DFT results

Crystal; Case; Functional; Remark; Isotropic ¹¹B hyperfine coupling a [MHz]; Axial ¹¹B hyperfine coupling b (A∥ = a + 2b) [MHz]; Quadrupole coupling eQVzz/h of ¹¹B [MHz]; Net spin on the atom (in its Voronoi cell) [electrons]
zinc-blende BN; (O_N–Si_B) defect complex, charge +1, spin 1/2, about Cs symmetry, nucleus: B with 3 N at 1.51 to 1.56 Å, with the most spin; PBEsol on HSE06 geometries; this charge is never the stable one; 66.3; 24.6; 1.39; 0.313